{"compound": "a-InGaZnO4 at a low density of 5.53 g/cm³", "system": "Zn atom (bonded to 4 O; 3.69 Å from the defect) at an O vacancy holding two H (charge 0; as two H on metals; the missing O was bonded to 4 In; nearest metals In at 2.1 Å, In at 2.3 Å, In at 2.3 Å, In at 2.5 Å and Zn at 3.5 Å)", "method": "HSE06 on r2SCAN geometries", "remark": "such values missed their lab check; a learned potential made the glass; the structure isn't a minimum in HSE06", "quadrupole coupling C_Q of ⁶⁷Zn [MHz]": -25.7}
{"compound": "Si(100)-(2×1), with one H on each dimer atom, then modified (added HCl: 5.1 per nm²)", "system": "recoil ejection of SiCl3 from the surface, kick along the outward normal to the group SiCl3 as a whole, which has 1 Si-Si bond to the surface and whose Si lies 1.07 Å below the highest atom, 1.18 nm² cell at 0 K, one trajectory after a recoil of 4.402 eV", "method": "r2SCAN molecular dynamics", "force pulling the SiCl3 back (at 20.59 fs) [eV/Å]": 1.93, "force pulling the SiCl3 back (at 44.79 fs) [eV/Å]": 2.11, "force pulling the SiCl3 back (at 73.39 fs) [eV/Å]": 2.13, "force pulling the SiCl3 back (at 112.99 fs) [eV/Å]": 1.83, "force pulling the SiCl3 back (at 194.39 fs) [eV/Å]": 0.24}
{"compound": "HZO", "space_group": "#7", "system": "N-on-O substitution paired with a C-on-O substitution (NO–CO), polar orthorhombic phase, Hf and Zr in alternate (001) planes, charge +3, on the O site with 2 Hf at 2.04 to 2.13 Å and 1 Zr at 2.17 Å and the O site with 2 Hf at 2.13 to 2.25 Å and 2 Zr at 2.13 to 2.26 Å, atom: Hf with 5 O at 2.05 to 2.14 Å, 1 N at 2.22 Å and 1 C at 2.32 Å, 2.2 Å from the defect", "method": "PBEsol ΔSCF on r2SCAN geometries", "remark": "such values missed their lab check, which had only other elements; the frozen core may make Hf's shifts 10 to 20% too large", "core-level Hf 4f binding-energy shift (relative to the perfect crystal) [eV]": 0.07}
{"compound": "tungsten", "space_group": "#229", "system": "O trapped at a vacancy, relative to the vacancy-free host, O adjacent to 5 W, H2O as O source and H2 as by-product", "method": "r2SCAN+rVV10 on rescaled r2SCAN geometries", "remark": "not checked against measurements", "solution energy (without zero-point energy) [eV]": 3.60, "solution energy (with zero-point energy from r2SCAN) [eV]": 3.36}
{"compound": "I elimination from cyclo[C(CH3)(SiI3)CHCHCHCH]* to give cyclo[C(CH3)(SiI2)CHCHCHCH]* + I* on the Si-terminated (011) face of PtSi (b < a < c)", "method": "optB88-vdW//rev-vdW-DF2", "remark": "the same calculation in rev-vdW-DF2 missed its lab check", "activation barrier from the adsorbed reactant [eV]": 0.50, "energy of the transition state relative to the gas-phase reactant [eV]": -1.40}
{"compound": "gas-phase dissociative ionization e⁻ + GeCl2(OMe) → GeCl2⁺ + OCH3 + 2 e⁻", "method": "PBE0-D3(BJ)//ωB97X-D3(BJ)", "remark": "not checked against measurements", "thermochemical threshold energy at 0 K [eV]": 11.64}
{"compound": "reaction SiCH3* → CH3* + Si* on Si-terminated tetragonal MoSi2(112)", "method": "harmonic transition-state theory on optB88-vdW//rev-vdW-DF2", "remark": "the same calculation in rev-vdW-DF2 missed its lab check on barriers; the surface itself rearranges", "log10 of the forward rate constant in s⁻¹ (200 °C)": 2.1, "log10 of the forward rate constant in s⁻¹ (300 °C)": 4.0, "log10 of the forward rate constant in s⁻¹ (400 °C)": 5.3}
{"compound": "hydroxylated α-cristobalite SiO2(101) (single silanols, 4.9 OH/nm²)", "system": "band of the C-C stretch of CH bonded to two C and Ru (mixed with the bend of CH bonded to two C and Ru; the lower in wavenumber of 2 such; 2 modes per cell) at the reacting site after the step O-H* + Ru(EtCp)(dmpd) → O-Ru(EtCp)* + Hdmpd (dmpd = 2,4-dimethylpentadienyl), 1.6 nm² supercell", "method": "r2SCAN+rVV10", "remark": "such values missed their lab check in r2SCAN+rVV10; the product may have lower forms", "harmonic wavenumber (intensity-weighted mean) [cm-1]": 1386}
{"compound": "epitaxial Al0.25Ga0.75N on GaN(0001) with no misfit strain relaxation", "system": "Ga atom (bonded to 4 N at 1.92 to 1.95 Å; 3.8 Å from the defect's centre; 4.2 Å into the GaN from the interface at the N face (000-1) of GaN) at interstitial H (charge -1; 5.5 Å into the GaN from the interface at the Ga face (0001) of GaN) in a stack", "method": "HSE06 ΔSCF", "remark": "atoms' shifts narrowly missed their lab check; one small model of the interface; the alloy is an ordered stand-in", "core-level Ga 2p binding-energy shift (relative to the same atom without the defect) [eV]": -0.46}
{"compound": "model 3 of the SiO2/Si(001) interface", "system": "Si atom (bonded to 4 Si at 2.34 to 2.37 Å; 3.9 Å from the defect's centre; 8.8 Å into the Si from the interface) at a Si vacancy (charge 0; 8.8 Å into the Si from the interface) in a stack", "method": "r2SCAN ΔSCF on HSE06 geometries", "remark": "atoms' shifts narrowly missed their lab check; one small model of the interface; the frozen core made Si's shifts 12% too large in test molecules", "core-level Si 2p binding-energy shift (relative to the same atom without the defect) [eV]": -0.11}
{"compound": "Ta–Bi pair (neutral atoms, isolated)", "system": "energies in the center-of-mass system, collision at zero impact parameter, lowest state found", "method": "scalar-relativistic MP2", "remark": "not checked against measurements; lacks spin-orbit coupling, which matters here", "distance of closest approach (at 1 eV) [Å]": 2.044, "distance of closest approach (at 3 eV) [Å]": 1.971, "distance of closest approach (at 10 eV) [Å]": 1.814, "distance of closest approach (at 30 eV) [Å]": 1.586, "distance of closest approach (at 100 eV) [Å]": 1.297}
{"compound": "bare, unpassivated NiSi(010) (space group No. 62, Pnma setting, b shortest)", "system": "intact adsorbed iPrOH, surface coverage 0.89 nm⁻²", "method": "r2SCAN on r2SCAN+rVV10 geometries", "remark": "the thin slab distorts; the surface is metastable, as it has a lower form", "work function with the adsorbate [eV]": 3.79}
{"compound": "Al/Mo(111) adlayer system with atomic Al", "system": "1.2 nm² surface supercell", "method": "rev-vdW-DF2", "remark": "not checked against measurements; at best metastable in rev-vdW-DF2", "mean formation energy per adsorbate (17.5 per nm², against Al(s)) [eV]": -0.76}
{"compound": "product complex of the gas-phase protolysis Ni(CH2CHCH2)Cp + HI → NiCpI + CH3CHCH2", "system": "multiplicity: singlet", "method": "ωB97X-D3(BJ)", "Ni-C distance (bond that the reaction breaks) [Å]": 2.03, "Ni-C Mayer bond order (bond that the reaction breaks)": 1.21, "H-I distance (bond that the reaction breaks) [Å]": 4.79, "H-I Mayer bond order (bond that the reaction breaks)": 0.00, "Ni-I distance (bond that the reaction forms) [Å]": 2.48, "Ni-I Mayer bond order (bond that the reaction forms)": 0.92}
{"compound": "amorphous In-Zn oxide (In:Zn = 1:1)", "system": "H atom (neighbours Zn at 1.72 Å (which has 4 O), Zn at 1.78 Å (4 O), In at 2.43 Å (5 O); nearest O at 2.49 and 2.52 Å) at interstitial H (charge 0; as H on metal; nearest metals Zn at 1.7 Å, Zn at 1.8 Å, In at 2.4 Å, Zn at 3.2 Å and In at 3.3 Å)", "method": "LAK on r2SCAN geometries", "remark": "a learned potential made the glass; the structure isn't a minimum in HSE06; this form is never the stable one in HSE06", "net s spin on the atom (in its PAW sphere) [electrons]": 0.114}
{"compound": "ruthenium", "space_group": "#194", "system": "solute Cu on the (0001) surface, (01-19) vicinal, no reconstruction, step B (close-packed, triangular microfacet), alternating A/B steps, average terrace width 10.5 Å, first-layer Cu_Ru at mid-terrace, 1 Cu/8.1 Å of step", "method": "PBEsol", "height above the unrelaxed terrace [Å]": 0.02, "shortest Cu-Ru distance [Å]": 2.64}
{"compound": "CHNH on the Si-terminated C49-TiSi2(021) surface (a < c < b)", "method": "RPBE//rev-vdW-DF2", "remark": "the same calculation in rev-vdW-DF2 missed its lab check", "formation energy (against CH4(g), NH3(g) and H2(g)) [eV]": 1.74}
{"compound": "CNH* -> CN* + H* on RhSi(011) with the MnP structure, Si-terminated, in the b < a < c setting", "method": "RPBE//rev-vdW-DF2", "remark": "not checked against measurements", "reaction energy (each species adsorbed separately) [eV]": -0.35}
{"compound": "a-HfSiO4", "system": "reaction Si-O + H2 → Si-H + H-O of one molecule with one Si-O bond, local environment of one typical 1.65 Å bond: 4 O around the attacked Si, 1 Si and 2 Hf around the leaving O, whose remaining bonds make 95° and 127° with that bond", "method": "r2SCAN+rVV10", "remark": "this method missed its lab check on reaction energies; a learned potential made the glass; other bonds change too; the search is unsure in glasses with a metal", "free energy of reaction (each gas at 1 bar, 25 °C) [eV]": 1.99, "free energy of reaction (each gas at 1 bar, 400 °C) [eV]": 2.48, "free energy of reaction (each gas at 1 bar, 900 °C) [eV]": 3.15}
{"compound": "aluminum nitride", "space_group": "#186", "system": "recoiling N atom, wurtzite-type, 192-atom supercell at 0 K, one trajectory with recoil energy 22.6 eV, recoil atom 4-fold coordinated by Al, moving away from one bonding partner ~3° off their bond axis, 68° from head-on with a bonding partner, polar angle 106° from c, N atom 4.1 Å along the launch line and 1.4 Å off it", "method": "r2SCAN molecular dynamics", "potential energy over the perfect crystal's (at 26.63 fs) [eV]": 14.78, "potential energy over the perfect crystal's (at 38.9 fs) [eV]": 15.82, "potential energy over the perfect crystal's (at 58.54 fs) [eV]": 17.41, "potential energy over the perfect crystal's (at 89.65 fs) [eV]": 17.53, "potential energy over the perfect crystal's (at 129.98 fs) [eV]": 15.63, "potential energy over the perfect crystal's (at 195.15 fs) [eV]": 15.08}
{"compound": "N_O in Mo(110)/m-HfO2(010)/Mo(110) (O excess of 5.6 nm⁻²)", "system": "at interface 1, 1.7 Å away from the last atomic plane of the electrode, bonded to 2×Hf and 1×Mo, 9.4×10¹³ cm⁻²", "method": "r2SCAN", "remark": "one site in one model", "number of Bader electrons that the electrode gains from the defect": -0.29, "length of the N atom's shortest bond, to Mo [Å]": 1.9, "Bader charge of the N atom [e]": -1.52}
{"compound": "Co native oxide surface model: wurtzite CoO(0001), 5.7 OH/nm², all bridging", "system": "reaction [C2H3O2]* + Hf(NMe2)4 → NMe2* + [C2H3O2]Hf(NMe2)3* (Hf(NMe2)4 = tetrakis(dimethylamido)hafnium) at a full inhibitor layer of acetic acid (bound by AcOH + OH* → C2H3O2* + H2O; 5.7 per nm²), less one molecule per cell,, 1.40 nm² surface unit cell", "method": "optB88-vdW//r2SCAN+rVV10", "remark": "not checked against measurements; other bonds change too; this method nearly closes the oxide's gap", "reaction energy (from the separated reactants to the adsorbed products) [eV]": -0.23}
{"compound": "gas-phase reaction FeCpH(CO)2 → FeH(CO)2 + Cp", "method": "a collision-limit estimate on CCSD(T)//PBE0-D3(BJ)", "remark": "not checked against measurements; a ground state's spin is unsure; a large T1 diagnostic", "log10 of an upper bound on the high-pressure rate constant in s⁻¹ (200 °C)": -31.2, "log10 of an upper bound on the high-pressure rate constant in s⁻¹ (300 °C)": -21.7, "log10 of an upper bound on the high-pressure rate constant in s⁻¹ (400 °C)": -15.1}
{"compound": "monoclinic (P21/c) ZrO2 with Gd on 6.25% of the cation sites and compensating vacancies on 1.56% of the O sites", "system": "clamped to the polar phase's (001) plane at 0% biaxial strain, in its own lowest orientation, one quasi-random Zr30Gd2O63 cell", "method": "r2SCAN+rVV10", "remark": "not checked against measurements", "mean static permittivity (at fixed strain)": 19.4, "static permittivity normal to the film (at fixed strain, with its long axis along the film's normal and its twofold axis in the film's plane)": 16.5, "mean optical permittivity": 4.82, "lowest principal static permittivity (at fixed strain)": 16.2, "middle principal static permittivity (at fixed strain)": 20.5, "highest principal static permittivity (at fixed strain)": 21.4}
{"compound": "Al_Hf at the 180° domain wall on (110) in polar orthorhombic HfO2 (space group Pca2_1)", "system": "with the tetragonal pattern reversed and the polar layers in register, charge -1, defect at (0, 0, 0) of the non-polar parent's cell, one defect per 73 Å² of wall", "method": "r2SCAN on r2SCAN+rVV10 geometries", "remark": "not checked against measurements; uncorrected for its images' field, which can attract the wall", "binding energy to the wall (positive if they attract) [eV]": 0.107, "size of its energy difference between the two domains [eV]": 0.000}
{"compound": "gaseous ZrH", "system": "name: zirconium monohydride", "method": "binary-encounter-Bethe (BEB) theory on Hartree-Fock orbitals with an ωB97M-V threshold", "remark": "not checked against measurements; Hartree-Fock's electronic state may differ from DFT's; a ground state's spin is unsure", "total electron-impact ionization cross section at 8 eV [Å²]": 0.550, "total electron-impact ionization cross section at 10 eV [Å²]": 1.58, "total electron-impact ionization cross section at 12 eV [Å²]": 2.78, "total electron-impact ionization cross section at 15 eV [Å²]": 4.23, "total electron-impact ionization cross section at 20 eV [Å²]": 5.75, "total electron-impact ionization cross section at 30 eV [Å²]": 7.01}
{"compound": "an isolated pair of neutral Ar and Cs atoms", "system": "lowest electronic state found, relative to the separate atoms", "method": "scalar-relativistic r2SCAN", "remark": "not checked against measurements", "interaction energy (0.6 Å apart) [eV]": 1004.8, "interaction energy (0.7 Å apart) [eV]": 611.3, "interaction energy (0.8 Å apart) [eV]": 399.9, "interaction energy (0.9 Å apart) [eV]": 272.9, "interaction energy (1 Å apart) [eV]": 191.4, "interaction energy (1.1 Å apart) [eV]": 135.2}
{"compound": "Mo-alloyed Rh(111), with a top-layer Mo fraction of 0.25", "method": "RPBE", "remark": "the added element's arrangement is assumed", "work function [eV]": 4.92}
{"compound": "amorphous indium gallium zinc oxide with an atomic ratio of In:Ga:Zn = 1:1:2", "system": "O atom (bonded to 1 In and 2 Zn; 3.42 Å from the defect) at interstitial H (charge +1; as a hydroxyl; nearest metals Zn at 2.5 Å, Zn at 2.6 Å, In at 2.7 Å, In at 2.8 Å and Ga at 2.9 Å)", "method": "LAK on r2SCAN geometries", "remark": "such values missed their lab check; a learned potential made the glass; includes a lasting rearrangement of the glass", "quadrupole coupling C_Q of ¹⁷O [MHz]": -2.12}
{"compound": "amorphous Al2O3 on amorphous InGaZn4O7", "system": "O atom (bonded to 2 Al at 1.84 to 1.85 Å and 1 In at 2.13 Å; 3.7 Å from the defect's centre; 1.6 Å into the amorphous Al2O3 from the interface) at an O vacancy with added 2 H (charge +4; 0.3 Å into the amorphous InGaZn4O7 from the interface) in a stack", "method": "r2SCAN ΔSCF on HSE06 geometries", "remark": "atoms' shifts narrowly missed their lab check; one small model of the interface; includes a wider rearrangement of the stack; atoms move off their sites; the passivant doesn't stay bonded at the defect", "core-level O 1s binding-energy shift (relative to the same atom without the defect) [eV]": 0.96}
{"compound": "He–Ca pair (neutral atoms, isolated)", "system": "lowest-energy state found, with respect to the isolated atoms", "method": "scalar-relativistic PBE0", "remark": "not checked against measurements", "interaction energy (1.2 Å apart) [eV]": 8.747, "interaction energy (1.3 Å apart) [eV]": 6.045, "interaction energy (1.4 Å apart) [eV]": 4.195, "interaction energy (1.5 Å apart) [eV]": 2.947, "interaction energy (1.6 Å apart) [eV]": 2.113, "interaction energy (1.8 Å apart) [eV]": 1.188}
{"compound": "scission of chemisorbed Co(CO) into adsorbed Co and adsorbed CO on Al/Co-terminated CoAl(110)", "method": "rev-vdW-DF2", "remark": "the program warned about an electronic state", "Co-C distance in the transition state (breaking bond) [Å]": 2.19, "magnitude of the transition state's imaginary frequency (rigid slab) [cm-1]": 54, "net Bader charge on the adsorbate in the transition state [e]": -0.78, "zero-point correction to the forward barrier [eV]": -0.01}